Computed values

According to PBEsol ΔSCF on r2SCAN+rVV10 geometries, an I atom (bonded to Ti; accepting 2 H bonds from O; one of 4 alike) of intact adsorbed TiI4 on hydroxylated α-Al2O3(0001), with 15.3 bridging OH per nm² (coverage 0.73 per nm²) (remark: not checked against measurements) has a core-level I 3d5/2 binding-energy shift (relative to I bonded to Ti in gaseous titanium tetraiodide) of -3.25 eV.
At the r2SCAN ΔSCF on r2SCAN+rVV10 geometries level, an I atom (bonded to Si of the surface) of reacted HfI4 (split into ClHfI3 (with Cl from the slab, with no bond to the surface) and I (on Si)) on Cl-covered Si(100)-p(2×1) with all dimers doubly occupied (one Cl per dimer Si) (coverage 0.85 × 10¹⁴ cm⁻²) (remark: not checked against measurements; other products may be lower) shows an I 3d5/2 binding energy shift relative to I bonded to Hf in gas-phase HfI4 of -1.28 eV, a ΔBE_initial(I 3d5/2) vs. I bonded to Hf in HfI4(g) of 0.27 eV and an electronic relaxation part of the iodine 3d5/2 XPS shift, referenced to I attached to Hf in HfI4 vapour of -1.55 eV.
According to PBEsol ΔSCF on r2SCAN+rVV10 geometries, an I atom (in HHfI2O; bonded to Hf; one of 2 alike) of the adsorbed product of the step O-HfI3* + H2O → O-HfI2(OH)* + HI (earlier: HfI4 binds at O-H and loses I as HI) on OH-terminated α-cristobalite SiO2(101) bearing 4.9 single Si–OH groups per square nanometer (coverage 0.61 × 10¹⁴ cm⁻²) (remark: not checked against measurements; the product may have lower forms) has an I 3d5/2 binding energy shift relative to I bonded to Hf in gas-phase HfI4 of -0.95 eV.
According to HSE06 ΔSCF on r2SCAN+rVV10 geometries, an I atom (bonded to Hf of the surface; accepting an H bond from O) of reacted HfI4 (split into HfI3 (on Hf and O) and I (on Hf)) on hydroxylated monoclinic HfO2(-111) surface (2.3 terminal OH/nm², 2.3 bridging OH/nm²) (coverage 0.76 × 10¹⁴ cm⁻²) (remark: not checked against measurements; other products may be lower) has an I 3d5/2 binding energy shift relative to I bonded to Hf in gas-phase HfI4 of -2.96 eV.